Computed values

Q: What does HSE06 give for the (11-20) surface of Au3AgZn4 (R-3m) (6.6 Å film) (remark: doubtful: it includes the strain energy of another functional's geometry)?
A: The E_surf is 0.84 J/m2.

Task: estimate the r2SCAN result for the (110) surface of Zr2MoRh (Fm-3m) (6.9 Å film).
Answer: E_surf 2.23 J/m2

Q: What does HSE06 give for the (110) facet of tetragonal Ag4 Mg1 Pd5 (P4/mmm) (4.5 Å film) (remark: doubtful: it includes the strain energy of another functional's geometry)?
A: The E_surf is 1.08 J/m2.

Q: What does PET-OMat-S (machine-learned potential) give for the (010) facet of monoclinic Au1 Ni3 Sn3 (Cm) (10.0 Å film)?
A: The E_surf is 1.08 J/m2.

Q: What does r2SCAN give for the (11-20) surface of NbInS2 (P-6m2) (8.2 Å film)?
A: The E_surf is 1.19 J/m2.

Q: What does r²SCAN+rVV10 give for the (110) facet of tetragonal Al1 Mg3 Sr4 (P4/mmm) (11.4 Å film) (remark: doubtful: it includes the strain energy of another functional's geometry)?
A: The E_surf is 0.62 J/m2.

Q: What does PBEsol give for the (11-20) surface of Nb4AuSiC2 (P-6m2) (6.3 Å film)?
A: The E_surf is 2.56 J/m2.

Task: estimate the r2SCAN result for the (001) facet of orthorhombic Cu1 S2 Sr1 (Cmcm) (4.5 Å film).
Answer: E_surf 0.60 J/m2

Q: What does MACE-MPA-0 (machine-learned potential) give for the (110) facet of orthorhombic Mo1 Si4 Ti3 (Cmc2_1) (11.7 Å film)?
A: The E_surf is 2.14 J/m2.

Q: What does EAM (force field) give for the (101) facet of tetragonal Mo5 Ta1 W4 (P4/mmm) (9.3 Å film)?
A: The E_surf is 2.74 J/m2.

Q: What does MS-PBEl give for the (100) facet of tetragonal Fr1 H2 Na1 (P4/nmm) (13.5 Å film) (remark: doubtful: it includes the strain energy of another functional's geometry)?
A: The E_surf is 0.17 J/m2.

Task: estimate the MACE-MPA-0 (machine-learned potential) result for the (110) facet of tetragonal Pd4 Zn5 Zr1 (P4/mmm) (8.7 Å film).
Answer: E_surf 1.22 J/m2

Q: What does PBEsol give for the (100) facet of tetragonal Cu1 Nb2 (I4/mcm) (12.5 Å film)?
A: The E_surf is 2.46 J/m2.

Task: estimate the vdW-DF3-opt2 result for the (110) facet of tetragonal Ag2 Pd1 Y3 (P4/mmm) (7.5 Å film) (remark: doubtful: it includes the strain energy of another functional's geometry).
Answer: E_surf 1.19 J/m2

Task: estimate the PET-OMat-S (machine-learned potential) result for the (100) surface of CaAl2Te4 (P4/nbm) (8.0 Å film).
Answer: E_surf 0.09 J/m2

Q: What does HSE06 give for the (11-20) facet of rhombohedral Cd1 S2 Te3 Zn4 (R3m) (4.2 Å film)?
A: The E_surf is 0.20 J/m2.

Task: estimate the r2SCAN result for the (100) facet of tetragonal Al1 Fe3 (I4/mmm) (10.0 Å film) (remark: doubtful: it includes the strain energy of another functional's geometry).
Answer: E_surf 2.13 J/m2

Q: What does MS-PBEl give for the (001) facet of orthorhombic Ir1 Ru5 Ti6 (Immm) (12.9 Å film) (remark: doubtful: it includes the strain energy of another functional's geometry)?
A: The E_surf is 2.69 J/m2.

Task: estimate the PBEsol result for the (11-20) facet of rhombohedral S2 Sm1 Tl1 (R-3m) (6.1 Å film).
Answer: E_surf 0.68 J/m2

Q: What does MACE-MPA-0 (machine-learned potential) give for the (11-20) facet of trigonal As2 Hf1 Ni2 (P-3m1) (5.9 Å film)?
A: The E_surf is 1.24 J/m2.

Task: estimate the r²SCAN+D3(BJ)+SOC result for the (110) facet of monoclinic Au5 In1 (P2/m) (8.5 Å film) (remark: doubtful: it includes the strain energy of another functional's geometry).
Answer: E_surf 1.14 J/m2

Task: estimate the r²SCAN+SOC result for the (010) surface of ZrPt4Pd (Cmcm) (5.9 Å film) (remark: doubtful: it includes the strain energy of another functional's geometry).
Answer: E_surf 2.33 J/m2

Task: estimate the LDA result for the (10-10) facet of hexagonal Te1 Zn1 (P6_3mc) (11.1 Å film) (remark: doubtful: it includes the strain energy of another functional's geometry).
Answer: E_surf 0.45 J/m2
When Te1 Zn1 (F-43m) is measured, the surface energy is 0.56 J/m² ((110) face, fracture energy, fracture experiments).

Q: What does r2SCAN give for the (110) surface of V4MoIr5 (P4/mmm) (7.7 Å film)?
A: The E_surf is 3.29 J/m2.